## monoclinic Nb2 O6 Sn1 (#15)
r²SCAN results
ε$_{s}$: 106.4

## monoclinic ordered NaScSe$_{0.5}$Te$_{1.5}$ (#5), in the Na$_{2}$Ga$_{2}$SeTe$_{3}$ lattice
r²SCAN results
ε$_{s}$: 8.0